Computed values

LAK on r²SCAN geometries gives α-Ga2O3 (R-3c) with Zr at 6.25% of the Ga positions and a dopant density of 2.6 × 10²¹ /cm³ (periodic array of neutral dopants, at the undoped r2SCAN lattice, no spin-orbit coupling) (remark: the same calculation in HSE06 missed its lab check; the band is ill-defined, so it's taken as rigid; the Fermi level is uncertain; dopant states pin the Fermi level, so the carrier count is an estimate) a Fermi level above the valence band edge of 5.757 eV.
r²SCAN on HSE06 geometries gives a zinc-for-aluminum substitution paired with a zinc-for-aluminum substitution (Zn_Al–Zn_Al) in corundum (Al2O3) (charge 0, spin 1, about Ci symmetry, nucleus: O with 3 Al at 1.83 to 1.94 Å and 1 Zn at 1.91 Å, 3.01 Å from the atom with the most spin, mean of 2 alike) (remark: HSE06, which gave the structure, may spread the hole too far) a quadrupole coupling eQVzz/h of ¹⁷O of 2.50 MHz and a net spin on the atom (in its Voronoi cell) of 0.062 electrons.
DFT (r2SCAN) gives diffusion of the pair of substitutional P and a vacancy on Si sites along the (103)[010] symmetric tilt grain boundary in C11b MoSi2 (remark: not checked against measurements) a migration barrier (along [010]) of 1.80 eV, a migration barrier (along [-301]) of 2.26 eV, a migration barrier in the easiest direction minus the bulk's of 0.94 eV and a migration barrier in the easiest direction minus the bulk's, plus the segregation energy of -0.52 eV.
r²SCAN+rVV10 predicts that the band of the symmetric Zn-C stretch of CH3 bonded to two Zn (one mode per cell) at the reacting site after the step AlMe2* → AlMe* + Me* (earlier: AlMe3 monomer dissociates at its bond to Me) on uncovered amorphous InGaZnO4 (1.2 nm² cell) (remark: such values missed their lab check in r2SCAN+rVV10; one small patch, and a learned potential made the glass; the product may have lower forms) has a harmonic wavenumber of 461 cm-1 and a harmonic wavenumber with D in place of H of 433 cm-1.
r²SCAN with semicore states predicts that an In atom (bonded to 6 O at 2.14 to 2.34 Å) in amorphous In-Ga-Zn-O (In:Ga:Zn = 3:2:1) (defect-free, quenched sample 6) (remark: such values missed their lab check, which had only other elements; a learned potential made the glass) has a quadrupole coupling C_Q of ¹¹⁵In of 155 MHz.
harmonic transition-state theory on rev-vdW-DF2 predicts that the reaction SiH3Cl* → SiH3* + Cl* on Si-terminated C54-TiSi2(111) precovered with 5.9 I per nm² (1.36 nm² cell) (remark: this method missed its lab check on clean surfaces' barriers; the surface itself rearranges; the layer has a lower arrangement that the search missed; the path may rise further; only an estimate, as no saddle converged) has a log10 of the backward rate constant in s⁻¹ (300 °C, per site at unit coverages) of 4.9.
DFT (PBEsol) predicts that anatase TiO2 with 4 Ti replaced by P and 1 Ti vacancy per 12 f.u. (lowest arrangement found, stress-free, space group P1, the ideal anatase cell's axes a ≤ b) (remark: not checked against measurements; the anatase cell is partly reconstructed; includes local shifts around the defects) has a mean polar displacement of Ti along a of 0.016 Å, a mean polar displacement of Ti along b of 0.074 Å, a mean polar displacement of Ti along c of 0.015 Å and an ionic polarization from formal charges of 14.0 μC/cm².
r²SCAN+rVV10 gives ZrO2 in the monoclinic P21/c phase with cation-site fractions of 12.5% Y and 6.25% Si and a compensating O-site vacancy fraction of 3.12% (stress-free, one quasi-random Zr26Y4Si2O62 cell) (remark: not checked against measurements; the monoclinic phase is strongly distorted) a mean optical permittivity of 4.55.
DFT (r2SCAN) predicts that an extra Zn atom in amorphous La2Si2O7 (charge +1, mean over cells' lowest sites) (remark: a learned potential made the glass; charge or spin leaves the guest in some cells) has a Bader charge of Zn of 1.05 e and a net spin moment of 1 μB.
r²SCAN+rVV10//rev-vdW-DF2 predicts that HCO adsorbate on the Si-terminated (021) surface of ZrSi2 (axis setting c < a < b) (remark: the same calculation in rev-vdW-DF2 missed its lab check) has a formation energy (against CH4(g), H2O(g) and H2(g)) of 1.35 eV.
PBEsol ΔSCF on r²SCAN geometries gives a Ti atom (bonded to 1 H at 1.74 Å and 6 N at 2.13 to 2.19 Å; bonded to the added H; 2.2 Å into the electrode from the electrode's outer plane) at interstitial H (3.2 Å into the electrode from the electrode's outer plane) in a stack of amorphous SiO2 between TiN(001) electrodes with 1.7 more O per nm² (remark: atoms' shifts narrowly missed their lab check; one small model of the interface) a core-level Ti 2p3/2 binding energy (from the Fermi level, calibrated to one measured line) of 455.36 eV, a core-level Ti 2p binding-energy shift (relative to the mean line inside the electrode without the defect) of -0.19 eV, an initial-state part of the Ti 2p shift (relative to the mean line inside the electrode without the defect) of -0.17 eV and a final-state (screening) part of the Ti 2p shift (relative to the mean line inside the electrode without the defect) of -0.02 eV.
r²SCAN+rVV10 gives the etch step *OH + *OH → *O + H2O(g) (H2O forming from OH and a neighbouring OH; once the site has reacted with 2 HF) on HfO2(-111) (monoclinic phase, bare surface) (1.31 nm² cell) (remark: the reference surface relaxed to a lower form; the saddle covers only a later part of the step) a O-H distance at the transition state (a bond that the reaction forms) of 1.16 Å, a O-H distance at the transition state (a bond that the reaction breaks) of 1.30 Å, a O-Hf distance at the transition state (a bond that the reaction breaks, shorter of two) of 2.12 Å, a O-Hf distance at the transition state (a bond that the reaction breaks, longer of two) of 3.36 Å and a lower bound on the transition state's imaginary frequency of 922 cm-1.
r²SCAN + one-dimensional multiphonon theory with HSE06 coupling gives a sulfur-site vacancy (V_S) in zinc-blende ZnS (space group F-43m) (net spin 0 μB at charge +2 and 1 μB at charge +1) (remark: one charge is never the lowest (negative U); other routes probably dominate; such values missed their lab check badly, and real capture can be far faster) a direct multiphonon capture cross-section at 300 K (hole capture at charge +1) of 1.7e-22 cm².
r²SCAN with semicore states predicts that an O atom (bonded to 2 In and 1 Zn at 2.07 to 2.10 Å) in a-In-Zn-O (cation ratio In:Zn = 5:1) (defect-free, quenched sample 3) (remark: such values missed their lab check; a learned potential made the glass) has a quadrupole coupling C_Q of ¹⁷O of -4.11 MHz.
DFT (r2SCAN) gives an O atom (bonded to 2 In and 1 Ga; to 3 In and 1 Ga without the defect; 2.45 Å from the defect) at an O vacancy holding one H (charge +1; as H on metal; the missing O was bonded to 2 In and 2 Ga; nearest metals Ga at 1.9 Å, In at 2.1 Å, In at 2.3 Å, Ga at 2.5 Å and Ga at 3.7 Å) in amorphous In-Ga oxide (In:Ga = 1:2) (remark: such values missed their lab check; a learned potential made the glass; the structure isn't a minimum in HSE06) a quadrupole coupling C_Q of ¹⁷O of 4.09 MHz and a field-gradient asymmetry η of 0.59.
hybrid DFT (HSE06) predicts that O-vacancy defect near the interface of an amorphous La2O3 film on amorphous SiO2 (4.1 Å into the amorphous La2O3 from interface 1, at a site bonded to 4 La) (remark: one site in one model; the glass itself may hold the carrier; a lower electronic state wasn't relaxed; not converged with the cell's size; this method missed its lab check) has a transition level above valence band of amorphous La2O3 (+1/0) of 4.08 eV, a transition level below conduction band of amorphous La2O3 (+1/0) of 0.64 eV, a transition level above valence band of amorphous SiO2 (+1/0) of 6.21 eV and a transition level below conduction band of amorphous SiO2 (+1/0) of 1.27 eV.
LAK on r²SCAN geometries predicts that a Ga atom (bonded to 5 O; 3.37 Å from the defect) at interstitial H (charge -1; as a hydroxyl; nearest metals Ga at 2.4 Å, Ga at 2.5 Å, Ga at 2.8 Å, Ga at 3.0 Å and Ga at 3.0 Å) in Ga2O3 in the amorphous phase (remark: such values missed their lab check; a learned potential made the glass; metals trap two of the electrons; includes a lasting rearrangement of the glass; the sign means little, as η is near 1) has a quadrupole coupling C_Q of ⁷¹Ga of -19.4 MHz.
optB88-vdW//rev-vdW-DF2 gives the reaction CoCp(CO)2(g) + 1/2 CH3CH2OH(g) → Co(s) + CpH(g) + 1/2 CH3CHO(g) + 2 CO(g) (remark: this method missed its lab check, putting depositions too far uphill) an electronic reaction energy of 2.09 eV, a reaction free energy with each gas at 1 bar (200 °C) of 0.48 eV, a reaction free energy with each gas at 1 bar (300 °C) of 0.18 eV and a reaction free energy with each gas at 1 bar (400 °C) of -0.11 eV.
r²SCAN+rVV10 predicts that a shorted capacitor of tetragonal (P4mm) KNbO3 (001) between V(001) electrodes (17 cation planes thick, ending in KO, bcc V strained to fit the film, started as one domain, polarity named as it started) (remark: the same calculation in HSE06 missed its lab check; the electrode is strained by up to 5.8%; the film split into two opposed domains, so its polarization and field are only means; sensitive to the k-mesh; carriers spilled into the film in r2SCAN+rVV10, so barriers and fields reflect a pinned band edge, not the interface; rough, as the potential in the film isn't linear) has an electron barrier (interface that the polarization points away from) of -0.45 eV, an electron barrier (interface that the polarization points toward) of -0.46 eV, a hole barrier (interface that the polarization points away from) of 2.40 eV and a hole barrier (interface that the polarization points toward) of 2.40 eV.
r²SCAN+rVV10 gives a free-standing (101) film of 8 cation layers cut from monoclinic (P21/c) Hf0.5Zr0.5O2 (Hf and Zr in alternate planes, with 2 H2O taken up on each face per 41 Å² cell) (remark: not checked against measurements; sensitive to the arrangement of H) a magnitude of the difference between its faces' vacuum levels of 0.01 eV and a change in ionisation energy from the bare film (from the bulk band edge, mean of both faces) of 0.88 eV.
r²SCAN on HSE06 geometries gives a carbon-for-nitrogen substitution paired with the hydrogen interstitial (C_N–H_i) in hexagonal BN (at the measured lattice, charge -1, spin 1/2, about C3v symmetry, nucleus: B with 2 N at 1.45 Å and 1 C at 1.51 Å, 2.16 Å from the atom with the most spin, mean of 3 alike) (remark: this charge is never the stable one; in a test radical the isotropic part was over 25% off the all-electron value) an isotropic ¹¹B hyperfine coupling a of 8.31 MHz and an axial ¹¹B hyperfine coupling b (A∥ = a + 2b) of 4.98 MHz.
rev-vdW-DF2 gives Al(N(CH3)2)Br2 adsorbed on Al-terminated D023-ZrAl3(110) (remark: this method missed its lab check) an adsorption energy (negative if bound) of -2.77 eV and a formation energy (against Al(s), HBr(g), CH4(g), NH3(g) and H2(g)) of -3.29 eV.
DFT (r2SCAN) predicts that PtAl2 (space group Fm-3m) (fluorite-type structure, in shear on (001) along [110], other stresses relaxed) has a strain normal to the plane (at 1.4% shear strain) of 0.0 %, a strain normal to the plane (at 3.5% shear strain) of -0.1 % and a strain normal to the plane (at 7% shear strain) of -0.4 %.
DFT (r2SCAN) gives an O atom (neighbours Ga at 1.87 Å (which has 5 O), Ga at 1.91 Å (3 O), Zn at 1.98 Å (4 O); 2.33 Å from the defect) at an O vacancy holding one H (charge 0; as H on metal; the missing O was bonded to 2 Ga and 2 Zn; nearest metals Ga at 1.7 Å, Ga at 1.9 Å, Zn at 2.2 Å, Zn at 2.4 Å and Zn at 3.5 Å) in a-Ga-Zn-O (cation ratio Ga:Zn = 1:1) (remark: not checked against measurements; a learned potential made the glass; this form is never the stable one in HSE06) an isotropic ¹⁷O hyperfine coupling of -43.1 MHz, a principal ¹⁷O hyperfine value (smallest in size) of -32.4 MHz, a principal ¹⁷O hyperfine value (middle in size) of -32.6 MHz and a principal ¹⁷O hyperfine value (largest in size) of -64.5 MHz.